orthorhombic ordered InP₀.₂As₀.₆Sb₀.₂ (Imm2) by DFT-HSE06 => computed band gap Eg 0.36 eV
orthorhombic aluminum tetraoxycarbide (Cmc2₁), -2% uniaxial strain along [010] by LMBJ => computed band gap Eg 5.66 eV